According to SevenNet-0 (machine-learned potential), neutral O$_{\mathrm{i}}$ in ordered Ge$_{0.75}$Si$_{0.25}$ (#156) (32-atom cell, Si-rich) has an E$_{form}$ of -1.99 eV.
At the PBE level, a (001)-oriented monoclinic GaAlO$_3$ surface (#12) (22.2 Å film) shows an electron affinity of 4.68 eV.